Nb6Ni16Ge7 (Fm-3m): calculated and measured properties

Lattice constant a: calculated: PBE 11.46 Å | lab: 11.504 Å (Mg6Cu16Si7 type); 11.425 Å (Mg6Cu16Si7 type)